Calculated properties

Calculations on wurtzite magnesium telluride (+4.5% biaxial strain parallel to (10$\bar{1}$0), zero out-of-plane strain) with r2SCAN yield a computed E$_{g}$^dir of 2.675 eV. As measured, unstrained MgTe (β, wurtzite, P63mc) has a band gap of 3.49 eV (direct).

Calculations on BMgZn$_{3}$ (space group P6/mmm) (pressurized to 6 GPa) with PBE yield a lattice parameter a of 5.244 Å, a c lattice constant of 5.740 Å, a D$_{calc}$ of 5.619 g/cc and a mean nearest-neighbour distance of 2.327 Å.

With PBE, we obtain for magnesia (space group P4$_{2}$/mnm) (-2% uniaxial strain parallel to [001]) a m$_{e}$* of 0.36 m₀.

With PBE0@PBE, we obtain for Ge3Si13 (space group Pm) (+0.75% biaxial strain in the (001) plane) a computed E$_{g}$^dir of 1.852 eV.